Calculated properties

OH-terminated m-HfO2(-111) (terminal OH: 2.3 nm⁻², bridging OH: 2.3 nm⁻²), O atom (in H3OSi; bonded to H and Si, and to Hf of the surface) of the adsorbed product of the step O-SiH2(NHtBu)* + H2O → O-SiH2(OH)* + tBuNH2 (earlier: SiH2(NHtBu)2 binds at O-H and loses NHtBu as tBuNH2), coverage 0.76 per nm²; HSE06 ΔSCF on r2SCAN+rVV10 geometries (remark: its lab check passed, but had no case like this; the product may have lower forms); O 1s BE (vs. E_vac of the adsorbate-free surface, one-point calibration to experiment): 537.91 eV; O 1s core-level shift with respect to the substrate line: 2.71 eV
bare, unpassivated (0001) surface of the α polymorph of Al2O3, O atom (bonded to W, and to Al of the surface) of intact adsorbed WOCl4, coverage 0.73 per nm²; r2SCAN ΔSCF on r2SCAN+rVV10 geometries (remark: its lab check passed, but had no case like this; partly dissociated, with a bond stretched by over 18%; at best metastable, as a reacted form is lower; a bond of the surface opens; less sure, as electrons probably drifted into a level that the hole pulls down); O 1s BE (vs. E_vac of the adsorbate-free surface, one-point calibration to experiment): 537.51 eV; O 1s core-level shift with respect to the substrate line: 2.17 eV; final-state term of ΔE_B(O 1s) relative to the substrate peak: -1.00 eV
amorphous SiO2 with 4.1 OH per nm², O atom (in C3H7O2V; bonded to C and V; accepting an H bond from O) of the adsorbed product of the step O-H* + O-VO(OiPr)2* → (O)2VO(OiPr)* + iPrOH (earlier: VO(OiPr)3 binds at O-H and loses OiPr as iPrOH), coverage 0.69 per nm²; HSE06 ΔSCF on r2SCAN+rVV10 geometries (remark: its lab check passed, but had no case like this; one small patch, and a learned potential made the glass; the surface is metastable, as it has a lower form; the product may have lower forms); O 1s BE (vs. E_vac of the adsorbate-free surface, one-point calibration to experiment): 538.00 eV; O 1s core-level shift with respect to the substrate line: -0.17 eV
hydroxylated wz-ZnO(0001) (5.6 μ-OH nm⁻²), surface O atom (bonded to 2 Zn, and to Sn of the adsorbate; 0.2 Å above the adsorbate-free surface's top heavy atom) beside the adsorbed product of the step O-SnMe3* + H2O → O-SnMe2(OH)* + CH4 (earlier: SnMe4 binds at O-H and loses Me as CH4), coverage 0.92 per nm²; HSE06 ΔSCF on r2SCAN+rVV10 geometries (remark: its lab check passed, but had no case like this; the slab has an unscreened polarization field; the slab's own field lowers the top's lines by roughly 0.2 eV against the substrate's; the product may have lower forms); O 1s BE (vs. E_vac of the adsorbate-free surface, one-point calibration to experiment): 533.09 eV; O 1s core-level shift with respect to the substrate line: -0.02 eV